Simulation summary

r²SCAN molecular dynamics predicts that one impact of a neutral 50 eV Ar atom on HCl-treated α-cristobalite SiO2(101), 4.9 single silanols and 2.5 added HCl per nm² (incident along the normal, on a line that passes 1.64 Å from O 0.3 Å below the top and 1.97 Å from H at the top, slab at 0 K, depths below the host's highest atom, negative above it) (remark: one trajectory, not a mean) has a kinetic energy of the slab (at 0.8 fs) of 0.00 eV, a kinetic energy of the slab (at 5 fs) of 0.00 eV, a kinetic energy of the slab (at 9.2 fs) of 0.00 eV, a kinetic energy of the slab (at 13.4 fs) of 0.00 eV, a kinetic energy of the slab (at 17.6 fs) of 0.01 eV and a kinetic energy of the slab (at 21.8 fs) of 0.17 eV. r²SCAN on r²SCAN+rVV10 geometries predicts that a Si atom (bonded to 3 O and C, and to N of the surface) of intact adsorbed Si(nPr)(OMe)3 on clean TiN(100) surface (adsorbed at an areal density of 0.56/nm²) (remark: the hole is probably overscreened in this small cell) has a Bader charge of Si (with the core hole, counting its charge) of 2.69 e and an adsorbate's gain of Bader electrons with the core hole (which overstates the charge transfer) of 0.67. r²SCAN+rVV10 gives Sr-site-substituted SrTiO3 in the perovskite structure (3 Ba per 8 f.u.) (Cm (No. 8), single SQS cell at zero stress, a ≤ b ≤ c in the pseudocubic setting) (remark: this method missed its lab check; the cell is polar, so this may be a frozen ferroelectric's response; omits the quantum motion that keeps real SrTiO3 non-polar) a soft-mode frequency along b of 102 cm-1 and a soft-mode frequency along c of 102 cm-1. r²SCAN-D4/SMD//B3LYP-D4 gives the aqueous cleavage of the Al-N bond of AlCl2(H2O)-NHAl(OH)2(H2O) (a cluster model of AlN) by HF (3 further explicit waters, etchant at 1 mol/L, a path on which the metal first binds the new group) (remark: this method missed its lab check; the change with temperature is unreliable; the metal has fewer neighbors than in many solids, so may react far more easily than its film; the metal may hold too few waters; ωB97M-V's barriers on metals are below measured ones; forms with a further bridge, which can be much lower, were left out) a log10 of the Eyring rate per bond in s⁻¹ (80 °C, 1 mol/L of etchant) of 4.4. HSE06 hybrid DFT predicts that a fluorine–boron defect pair (F_i–B_Ge) in zinc-blende Si0.5Ge0.5 (F-43m, no. 216) (an ordered alloy, charge -1, spin 1/2, about Cs symmetry, nucleus: Si with 4 Ge at 2.36 to 2.41 Å, 2.36 Å from the atom with the most spin, mean of 2 alike) (remark: this charge is never the stable one; probably depends on the cell's size; the isotropic part lacks core polarization) has an isotropic ²⁹Si hyperfine coupling a of -76.5 MHz and an axial ²⁹Si hyperfine coupling b (A∥ = a + 2b) of -3.02 MHz. r²SCAN+rVV10 gives the reaction Ni* + 2 F* + 2 HNMe2(g) → Ni vacancy + Ni(NMe2)2(g) + 2 HF(g) at a top Ni atom (originally bonded to 5 F) on (110) surface of NiF2 (1.20 nm² surface cell) (remark: this method missed its lab check on which materials etch; its electronic state is in doubt) an overall reaction energy per atom removed of 6.20 eV. r2SCAN meta-GGA predicts that an yttrium–magnesium defect pair (Y_Hf–Mg_Hf) in ordered Hf0.5Zr0.5O2 (Pc, no. 7) (polar orthorhombic phase, alternating Hf/Zr (001) layers, charge state -1) (remark: such values missed their lab check) has an initial-state O 1s binding-energy shift from the perfect crystal (one atom 1.6 Å from the defect's centre) of 1.99 eV, an initial-state O 1s binding-energy shift from the perfect crystal (one atom 2.0 Å from the defect's centre) of -0.34 eV, an initial-state O 1s binding-energy shift from the perfect crystal (one atom 2.3 Å from the defect's centre) of -0.38 eV, an initial-state O 1s binding-energy shift from the perfect crystal (one atom 2.5 Å from the defect's centre) of -0.56 eV, an initial-state O 1s binding-energy shift from the perfect crystal (one atom 2.6 Å from the defect's centre) of -0.59 eV and an initial-state O 1s binding-energy shift from the perfect crystal (one atom 2.7 Å from the defect's centre) of -0.52 eV. r²SCAN with semicore states gives an O atom (bonded to 1 Ga and 2 Zn at 1.81 to 1.98 Å) (the lower in coupling of 2 such) in a-Ga-Zn-O (cation ratio Ga:Zn = 1:1) (undefected host, quenched structure no. 5) (remark: such values missed their lab check; a learned potential made the glass) a quadrupole coupling C_Q of ¹⁷O of 4.70 MHz.